Calculated properties

Q: What does WC give for La substituting for Ca in Ca2YCu4Ge4 (space group C2/m) (1 in 6) (remark: doubtful: it includes the strain energy of another functional's geometry)?
A: The substitutional energy is -0.43 eV.

Task: estimate the optB88-vdW result for a substitutional Ba impurity at the Cs site (Ba_Cs) in Cs2AgAuTe2 (space group P-6m2) (1 out of 8).
Answer: calculated HOMO-LUMO energy gap ΔEHL 0.000 eV